First-principles data

According to PW91, RuRhCo2 in P3m1 ((0001) biaxial strain, ε = -1.5%) has a DOS near EF (about ±0.2 eV) of 1.038 states/eV per atom, an average band velocity magnitude at EF of 3.735 10⁵ m/s, a spin polarization ratio near the Fermi energy of -6.77 % and a highest spin magnetic moment among all atomic sites of 1.679 μ_B. At the PBEsol level, Si4C3Ge in Pm ((001) biaxial strain, ε = -1%) shows a DOS near EF (about ±0.2 eV) of 0.126 states/eV per atom, an energy difference ΔE with respect to the unstrained lattice of 2.051 meV atom⁻¹ and a mean in-plane normal stress in the tension-positive convention of -2.656 GPa. At the PBEsol level, Au2PbP2 in Cmcm (+1.5% equibiaxial strain in (001), other strain components zero) shows a DOS near EF (about ±0.2 eV) of 0.328 states/eV per atom and a mean in-plane normal stress in the tension-positive convention of 2.995 GPa. At the rev-vdW-DF2 level, Ag2CuIn in P3m1 ((0001) biaxial strain, ε = -1.5%) (remark: doubtful: the k-mesh, or the interpolation on it, may be too coarse) shows a DOS near EF (about ±0.2 eV) of 0.293 states/eV per atom. According to PBEsol, TaC in F-43m has a DOS near EF (about ±0.2 eV) of 0.359 states/eV per atom and an average band velocity magnitude at EF of 6.966 10⁵ m/s. According to PBEsol, Ru2CuNi in Pmmm ((001) biaxial strain, ε = +3%) has a DOS near EF (about ±0.2 eV) of 1.094 states/eV per atom, an average band velocity magnitude at EF of 3.445 10⁵ m/s, an energy difference ΔE with respect to the unstrained lattice of 15.45 meV atom⁻¹ and a mean in-plane normal stress in the tension-positive convention of 7.621 GPa. According to r2SCAN, ordered Hf0.8Ti0.2C in Immm has a DOS near EF (about ±0.2 eV) of 0.121 states/eV per atom. According to LDA, FeSe in P4/nmm (uniaxial strain ∥ [110]: +3%) (remark: doubtful) has a DOS near EF (about ±0.2 eV) of 0.676 states/eV per atom, an average band velocity magnitude at EF of 2.651 10⁵ m/s, an energy difference ΔE with respect to the unstrained lattice of 7.143 meV atom⁻¹ and a uniaxial tensile stress (negative in compression) of 4.582 GPa. At the PBE level, W3Mn3Pt2 in P-6m2 shows a DOS near EF (about ±0.2 eV) of 0.941 states/eV per atom. According to PBEsol, rhombohedral Bi in R-3m has a DOS near EF (about ±0.2 eV) of 0.114 states/eV per atom and an energy difference ΔE with respect to the Cmce phase of -37.64 meV atom⁻¹. At the PBEsol level, CoAl3 in P4/mmm shows a DOS near EF (about ±0.2 eV) of 0.454 states/eV per atom and an average band velocity magnitude at EF of 5.740 10⁵ m/s. At the PBE level, Ni3Sn4 in C2/m (uniaxial strain ∥ [010]: +1%) shows a DOS near EF (about ±0.2 eV) of 0.449 states/eV per atom, an energy difference ΔE with respect to the unstrained lattice of 0.540 meV atom⁻¹ and a uniaxial tensile stress (negative in compression) of 0.963 GPa.